With DD-PBE0 on HSE06 geometries, we obtain for a Ta–Al defect pair (Ta_{Zr}–Al_{Zr}) in monoclinic zirconium dioxide (space group P21/c) (charge -1, spin 1/2, about C1 symmetry, nucleus: Zr with 7 O at 2.04 to 2.28 Å, 3.4 Å from the atom with the most spin) (remark: hardly checked against measurements for such a metal; the isotropic part is numerically unsure by about 3 MHz; the isotropic part lacks core polarization) an isotropic ⁹¹Zr hyperfine coupling a of -12.9 MHz. Calculations on a F–Al defect pair (F_{O}–Al_{Hf}) in ordered Hf0.5Zr0.5O2 (space group Pc) (polar orthorhombic phase, Hf and Zr in alternate (001) planes, charge -1, spin 1/2, on the O site with 2 Hf and 1 Zr at a mean 2.11 Å, about C1 symmetry, nucleus: Zr with 7 O at 2.07 to 2.26 Å, 3.52 Å from the atom with the most spin) with r²SCAN on HSE06 geometries (remark: hardly checked against measurements for such a metal; much of the isotropic part may be the PAW potential's error; the isotropic part is numerically unsure by about 3 MHz; the orbital term is left out, and may be large; the isotropic part lacks core polarization; in a test radical the isotropic part was over 25% off the all-electron value) yield an isotropic ⁹¹Zr hyperfine coupling a of -13.9 MHz.